Calculated properties

## W2Se3Te (P3m1, No. 156), substitutional P on the Te site, x_P = 25%
PBE+D3(BJ) results
remark: doubtful: the moment doesn't fit the electron count, so bands are partly filled on this k-mesh
calculated widest gap near the Fermi level: 0.630 eV
calculated gap between filled and empty levels: 0.000 eV

## Cu2Sb-type manganese aluminum germanide (P4/nmm, No. 129), (100) surface, 3.8 Å thick layer
rVV10 results
net moment: 0.9 μB per atom